Calculated properties

- B1 MgO, (Ga_Mg–B_Mg) defect complex, charge +1, spin 1/2, about Cs symmetry, nucleus: O with 6 Mg at 2.09 to 2.12 Å, 2.99 Å from the atom with the most spin: r2SCAN on HSE06 geometries (remark: this charge is never the stable one) CQ(¹⁷O) 0.45 MHz, atomic spin population (Voronoi partitioning) 0.002 electrons
- HfO2 (Pca2_1), (Sc_Hf–Al_Hf) defect complex, charge -1, spin 1/2, about C1 symmetry, nucleus: O with 1 Al at 1.99 Å and 2 Hf at 2.05 to 2.17 Å, 2.32 Å from the atom with the most spin: r2SCAN on HSE06 geometries (remark: this charge is never the stable one; the electron may be partly the host's own) CQ(¹⁷O) -2.50 MHz, atomic spin population (Voronoi partitioning) 0.215 electrons
- baddeleyite (ZrO2), (N_O–F_O) defect complex, charge -1, spin 1/2, on the O site with 4 Zr at a mean 2.21 Å and the O site with 3 Zr at a mean 2.09 Å, about C1 symmetry, nucleus: O with 4 Zr at 2.14 to 2.27 Å, 3.87 Å from the atom with the most spin: r2SCAN on HSE06 geometries CQ(¹⁷O) -0.61 MHz, atomic spin population (Voronoi partitioning) 0.034 electrons
- alpha-quartz GeO2 (P3121), Y on Ge's site, charge +2, spin 3/2, about C1 symmetry, nucleus: O with 2 Ge at 1.75 Å, 5.13 Å from the atom with the most spin: r2SCAN on HSE06 geometries (remark: a lower, rearranged state exists; a state with opposed spins is lower; the ground state is unsure) CQ(¹⁷O) -6.87 MHz, atomic spin population (Voronoi partitioning) 0.055 electrons